gaseous Mo(MeCp)(CO) (name: carbonyl(methylcyclopentadienyl)molybdenum) was studied in G0W0@ωB97X-D3(BJ)//ωB97X-D3(BJ) (remark: not checked against measurements; a ground state's spin is unsure), where its binding energy of occupied level 19 (counted from the highest, with levels of like energy grouped) equals 22.6 eV, its binding energy of occupied level 20 (counted from the highest, with levels of like energy grouped) equals 23.8 eV, its binding energy of occupied level 21 (counted from the highest, with levels of like energy grouped) equals 26.9 eV and its binding energy of occupied level 22 (counted from the highest, with levels of like energy grouped) equals 32.2 eV.
Within G0W0@ωB97X-D3(BJ)//ωB97X-D3(BJ), gaseous SiF3(iPr-amd) (name: (N,N'-diisopropylacetamidinato)trifluorosilane) is found to have a binding energy of occupied level 19 (counted from the highest, with levels of like energy grouped) of 16.4 eV, a binding energy of occupied level 20 (counted from the highest, with levels of like energy grouped) of 16.5 eV, a binding energy of occupied level 21 (counted from the highest, with levels of like energy grouped) of 17.2 eV, a binding energy of occupied level 22 (counted from the highest, with levels of like energy grouped) of 17.7 eV, a binding energy of occupied level 23 (counted from the highest, with levels of like energy grouped) of 18.0 eV and a binding energy of occupied level 24 (counted from the highest, with levels of like energy grouped) of 19.1 eV.
gaseous MoCp2(OMe)2 (name: bis(cyclopentadienyl)dimethoxomolybdenum) was studied in G0W0@ωB97X-D3(BJ)//ωB97X-D3(BJ) (remark: not checked against measurements), where its binding energy of occupied level 19 (counted from the highest, with levels of like energy grouped) equals 20.2 eV, its binding energy of occupied level 20 (counted from the highest, with levels of like energy grouped) equals 20.8 eV, its binding energy of occupied level 21 (counted from the highest, with levels of like energy grouped) equals 22.8 eV, its binding energy of occupied level 22 (counted from the highest, with levels of like energy grouped) equals 27.2 eV, its binding energy of occupied level 23 (counted from the highest, with levels of like energy grouped) equals 28.1 eV and its binding energy of occupied level 24 (counted from the highest, with levels of like energy grouped) equals 28.7 eV.
gaseous Co(tBu-dad) (name: (1,4-di-tert-butyl-1,4-diazabutadiene)cobalt) was studied in G0W0@ωB97X-D3(BJ)//ωB97X-D3(BJ) (remark: not checked against measurements; a ground state's spin is unsure), where its binding energy of occupied level 19 (counted from the highest, with levels of like energy grouped) equals 12.1 eV, its binding energy of occupied level 20 (counted from the highest, with levels of like energy grouped) equals 12.5 eV, its binding energy of occupied level 21 (counted from the highest, with levels of like energy grouped) equals 12.8 eV, its binding energy of occupied level 22 (counted from the highest, with levels of like energy grouped) equals 12.9 eV, its binding energy of occupied level 23 (counted from the highest, with levels of like energy grouped) equals 13.0 eV and its binding energy of occupied level 24 (counted from the highest, with levels of like energy grouped) equals 13.8 eV.
gaseous Ru(MeCp)(dmpd) (name: (2,4-dimethylpentadienyl)(methylcyclopentadienyl)ruthenium) was studied in G0W0@ωB97X-D3(BJ)//ωB97X-D3(BJ) (remark: not checked against measurements), where its binding energy of occupied level 19 (counted from the highest, with levels of like energy grouped) equals 15.8 eV, its binding energy of occupied level 20 (counted from the highest, with levels of like energy grouped) equals 16.8 eV, its binding energy of occupied level 21 (counted from the highest, with levels of like energy grouped) equals 17.6 eV, its binding energy of occupied level 22 (counted from the highest, with levels of like energy grouped) equals 18.0 eV, its binding energy of occupied level 23 (counted from the highest, with levels of like energy grouped) equals 18.4 eV and its binding energy of occupied level 24 (counted from the highest, with levels of like energy grouped) equals 21.5 eV.
Within G0W0@ωB97X-D3(BJ)//ωB97X-D3(BJ), gaseous PH(NEt2)2 (name: bis(diethylamino)phosphine) (remark: not checked against measurements) is found to have a binding energy of occupied level 19 (counted from the highest, with levels of like energy grouped) of 20.4 eV, a binding energy of occupied level 20 (counted from the highest, with levels of like energy grouped) of 20.9 eV, a binding energy of occupied level 21 (counted from the highest, with levels of like energy grouped) of 23.0 eV, a binding energy of occupied level 22 (counted from the highest, with levels of like energy grouped) of 23.4 eV, a binding energy of occupied level 23 (counted from the highest, with levels of like energy grouped) of 24.3 eV and a binding energy of occupied level 24 (counted from the highest, with levels of like energy grouped) of 27.8 eV.
gaseous SiEt(NMe2)2 (name: bis(dimethylamido)(ethyl)silicon) was studied in G0W0@ωB97X-D3(BJ)//ωB97X-D3(BJ) (remark: not checked against measurements), where its binding energy of occupied level 19 (counted from the highest, with levels of like energy grouped) equals 17.0 eV, its binding energy of occupied level 20 (counted from the highest, with levels of like energy grouped) equals 20.1 eV, its binding energy of occupied level 21 (counted from the highest, with levels of like energy grouped) equals 20.8 eV, its binding energy of occupied level 22 (counted from the highest, with levels of like energy grouped) equals 22.8 eV, its binding energy of occupied level 23 (counted from the highest, with levels of like energy grouped) equals 23.9 eV and its binding energy of occupied level 24 (counted from the highest, with levels of like energy grouped) equals 27.4 eV.
Within G0W0@ωB97X-D3(BJ)//ωB97X-D3(BJ), gaseous CrO2(NEtMe)2 (name: bis(ethylmethylamido)dioxochromium) (remark: not checked against measurements) is found to have a binding energy of occupied level 19 (counted from the highest, with levels of like energy grouped) of 19.6 eV, a binding energy of occupied level 20 (counted from the highest, with levels of like energy grouped) of 21.9 eV, a binding energy of occupied level 21 (counted from the highest, with levels of like energy grouped) of 24.1 eV, a binding energy of occupied level 22 (counted from the highest, with levels of like energy grouped) of 27.3 eV, a binding energy of occupied level 23 (counted from the highest, with levels of like energy grouped) of 27.5 eV and a binding energy of occupied level 24 (counted from the highest, with levels of like energy grouped) of 27.6 eV.
gaseous Si(CH2Ph)Cl3 (name: (benzyl)trichlorosilane) was studied in G0W0@ωB97X-D3(BJ)//ωB97X-D3(BJ) (remark: not checked against measurements), where its binding energy of occupied level 19 (counted from the highest, with levels of like energy grouped) equals 22.3 eV, its binding energy of occupied level 20 (counted from the highest, with levels of like energy grouped) equals 23.8 eV, its binding energy of occupied level 21 (counted from the highest, with levels of like energy grouped) equals 24.5 eV, its binding energy of occupied level 22 (counted from the highest, with levels of like energy grouped) equals 25.3 eV, its binding energy of occupied level 23 (counted from the highest, with levels of like energy grouped) equals 26.4 eV and its binding energy of occupied level 24 (counted from the highest, with levels of like energy grouped) equals 26.6 eV.
gaseous Co(CO)(NO)(N2) (name: carbonyl(dinitrogen)(nitrosyl)cobalt) was studied in G0W0@ωB97X-D3(BJ)//ωB97X-D3(BJ) (remark: not checked against measurements; spin-contaminated), where its binding energy of occupied level 19 (counted from the highest, with levels of like energy grouped) equals 20.4 eV, its binding energy of occupied level 20 (counted from the highest, with levels of like energy grouped) equals 20.5 eV, its binding energy of occupied level 21 (counted from the highest, with levels of like energy grouped) equals 22.0 eV, its binding energy of occupied level 22 (counted from the highest, with levels of like energy grouped) equals 34.2 eV, its binding energy of occupied level 23 (counted from the highest, with levels of like energy grouped) equals 35.2 eV and its binding energy of occupied level 24 (counted from the highest, with levels of like energy grouped) equals 35.6 eV.
Within G0W0@ωB97X-D3(BJ)//ωB97X-D3(BJ), gaseous MoO2(OiPr) (name: isopropoxodioxomolybdenum) (remark: not checked against measurements) is found to have a binding energy of occupied level 19 (counted from the highest, with levels of like energy grouped) of 27.8 eV and a binding energy of occupied level 20 (counted from the highest, with levels of like energy grouped) of 31.1 eV.